When Ba2CuO2Te in P4/mmm is calculated with GGA-PBE, the a-axis length is 4.149 angstrom, the c-axis lattice parameter is 7.991 angstrom, the volumetric mass density is 6.010 g/cc, the mean nearest-neighbour distance is 2.564 angstrom, the d_min(Ba–first shell) is 2.752 angstrom and the longest Ba–neighbour distance in the first coordination sphere is 2.752 angstrom.